A C atom (bonded to 1 H at 1.08 Å, 1 C at 1.55 Å and 2 Si at 1.85 to 1.93 Å; 1.2 Å from the defect's centre; 1.5 Å into the 4H-SiC from the interface at the Si face (0001) of 4H-SiC) at a regular C-C bond with added 2 F (charge 0; 0.4 Å into the 4H-SiC from the interface at the Si face (0001) of 4H-SiC) in a stack of model 4 of a 4H-SiC slab with SiO2-covered polar surfaces was studied in HSE (remark: one small model of the interface; a bond of the stack has broken; the named bond stays whole, and another breaks), where its IAO-derived net atomic charge q(C) in the ground state equals -0.70 e.